Simulation summary

La2RuN3 in Immm by DFT-r2SCAN → bulk modulus K 159 GPa
trigonal FeTi5Sb6 in P-3m1 by LDA, by the generalised Bloch theorem → spin-spiral stabilisation energy relative to the most stable collinear order (generalised Bloch theorem) 0.0 meV per magnetic atom